Computed values

| Formula | Space group | Theory | Hyperbolic spectral bandwidth Δ(ħω) [eV] | Mean imaginary part of the interband dielectric function from 800 to 2500 nm |
|---|---|---|---|---|
| VW4Mo | P-3m1 | r2SCAN meta-GGA | 0.00 | 30 |
| Ni2Ga2Ge | P-3m1 | r2SCAN meta-GGA | 0.00 | 26 |
| Zr5Au4In | P4/mmm | r2SCAN meta-GGA | 0.00 | 34 |
| Mg4Rh5Sn | P4/mmm | r2SCAN meta-GGA | 0.00 | 30 |
| Mg2TaNbN4 | P2/m | r2SCAN meta-GGA | 0.87 | 0.78 |
| Ta2Co3P | P6_3/mmc | r2SCAN meta-GGA | 0.00 | 50 |
| Ba2Mg5Ag4 | Fmmm | r2SCAN meta-GGA | 0.00 | 45 |
| Ca7Al13 | P-3m1 | r2SCAN meta-GGA | 0.00 | 41 |